Compound & Space group & Functional & Bulk modulus [GPa] \\
\hline
NbMo5PtAl & Pmm2 & PET-MAD-S 1.6 (machine-learned potential) & 205 \\
YAgSi & P63mc & DFT-PBEsol & 98 \\
TlGaCl3F3 & P1 & PET-MAD-S 1.6 (machine-learned potential) & 26 \\
TiMoVCrC2 & P4mm & DFT-HSE06 & 276 \\